MgPdF4 (Cmmm, No. 65) | r²SCAN shifted to the HSE06 gap | refractive index along the a axis at 589 nm: 1.61 | RI at 589 nm (along b): 1.56 | index of refraction along c at a wavelength of 589 nm: 1.59
C10H17N5O5 (P2_1, No. 4) | r²SCAN+rVV10 shifted to the HSE06 gap | index of refraction at 589 nm for light polarized 32° from the c-axis: 1.63 | RI at 589 nm (along b): 1.67 | principal refractive index at 589 nm (15° from a): 1.68
SrPb2S3 (Immm) | r²SCAN shifted to the HSE06 gap + spin-orbit coupling | refractive index along the a axis at 589 nm: 3.61 | RI at 589 nm (along b): 3.94 | index of refraction along c at a wavelength of 589 nm: 3.56
Sr11LaFe6Mo6O36 (P1, No. 1) | r²SCAN+U shifted to the HSE06 gap | principal refractive index at 589 nm (39° from a): 2.04 | index of refraction at 589 nm for light polarized 28° from the c-axis: 2.10 | index of refraction at 44° to the b-axis for a wavelength of 589 nm: 2.37
CsScGeSe3 (P21/m) | r²SCAN+rVV10 shifted to the HSE06 gap | principal refractive index at 589 nm (30° from a): 2.63 | index of refraction at 589 nm for light polarized 54° from the c-axis: 2.90 | RI at 589 nm (along b): 4.25
BaZnAsF (P4/nmm, No. 129) | r²SCAN shifted to the HSE06 gap | refractive index at 589 nm (E ⊥ c): 3.12 | index of refraction along c at a wavelength of 589 nm: 2.68
Cu2U3O8(CO3)2(OH)2·4H2O (P-1) | r²SCAN+rVV10 shifted to the HSE06 gap | principal refractive index at 589 nm (42° from a): 1.79 | index of refraction at 589 nm for light polarized 12° from the c-axis: 1.80 | index of refraction at 44° to the b-axis for a wavelength of 589 nm: 1.87
C14H10FNO2 (P2_1, No. 4) | r²SCAN+rVV10 shifted to the HSE06 gap | principal refractive index at 589 nm (36° from a): 1.54 | RI at 589 nm (along b): 2.10 | index of refraction at 589 nm for light polarized 32° from the c-axis: 2.17
Ag2CrF8 (P-1, No. 2) | r²SCAN shifted to the HSE06 gap | index of refraction at 589 nm for light polarized 20° from the c-axis: 4.04 | index of refraction at 40° to the b-axis for a wavelength of 589 nm: 3.22 | RI at 589 nm (almost normal to the bc plane): 6.72
GdHTe (P-6m2) | r²SCAN shifted to the HSE06 gap | refractive index at 589 nm (E ⊥ c): 3.36 | index of refraction along c at a wavelength of 589 nm: 3.53
BaAuNpO6 (C2, No. 5) | r²SCAN shifted to the HSE06 gap | index of refraction at 589 nm for light polarized 15° from the c-axis: 2.06 | principal refractive index at 589 nm (20° from a): 2.29 | RI at 589 nm (along b): 2.33
Ni5O8 (R-3m, No. 166) | r²SCAN+U shifted to the HSE06 gap | refractive index at 589 nm (E ⊥ c): 3.31 | index of refraction along c at a wavelength of 589 nm: 2.77
KSrTbBr6 (P-31c, No. 163) | r²SCAN+rVV10 shifted to the HSE06 gap | refractive index at 589 nm (E ⊥ c): 1.77 | index of refraction along c at a wavelength of 589 nm: 1.75
Mg2AlTaN4 (Pmn2_1, No. 31) | r²SCAN shifted to the HSE06 gap | refractive index along the a axis at 589 nm: 2.23 | RI at 589 nm (along b): 2.19 | index of refraction along c at a wavelength of 589 nm: 2.27
CdMn3I8 (R-3m, No. 166) | r²SCAN+U+rVV10 shifted to the HSE06 gap | refractive index at 589 nm (E ⊥ c): 2.30 | index of refraction along c at a wavelength of 589 nm: 2.23
Li2CoBr4 (P2/m, No. 10) | r²SCAN+U shifted to the HSE06 gap | index of refraction at 589 nm for light polarized 48° from the c-axis: 1.90 | principal refractive index at 589 nm (29° from a): 1.92 | RI at 589 nm (along b): 1.93
K3TlAc2O6 (C2/m, No. 12) | r²SCAN shifted to the HSE06 gap | refractive index n for 589 nm light polarised normal to (001): 1.92 | refractive index along the a axis at 589 nm: 2.04 | RI at 589 nm (along b): 2.05
hexagonal LiZnSb (P63mc) | r²SCAN shifted to the HSE06 gap | refractive index at 589 nm (E ⊥ c): 4.44 | index of refraction along c at a wavelength of 589 nm: 4.68
Cu3In3SiSe8 (P-4, No. 81) | r²SCAN+rVV10 shifted to the HSE06 gap | refractive index at 589 nm (E ⊥ c): 3.16 | index of refraction along c at a wavelength of 589 nm: 3.12
BaAu2F8 (I422, No. 97) | r²SCAN shifted to the HSE06 gap | refractive index at 589 nm (E ⊥ c): 1.56 | index of refraction along c at a wavelength of 589 nm: 1.67
MgZn2(AsO4)2 (P2_1/c, No. 14) | r²SCAN shifted to the HSE06 gap | index of refraction at 589 nm for light polarized 40° from the c-axis: 1.70 | RI at 589 nm (along b): 1.71 | principal refractive index at 589 nm (11° from a): 1.74
PbAlBrCl4 (C2/m, No. 12) | r²SCAN+rVV10 shifted to the HSE06 gap | RI at 589 nm (along b): 1.78 | principal refractive index at 589 nm (22° from a): 1.83 | index of refraction at 589 nm for light polarized 44° from the c-axis: 1.87
Cu2Fe2Ge4O13 (P21/m) | r²SCAN+U shifted to the HSE06 gap | RI at 589 nm (along b): 1.89 | refractive index along the a axis at 589 nm: 1.89 | refractive index n for 589 nm light polarised normal to (001): 2.02
NaLaOsO6 (P312, No. 149) | r²SCAN shifted to the HSE06 gap | refractive index at 589 nm (E ⊥ c): 2.81 | index of refraction along c at a wavelength of 589 nm: 3.13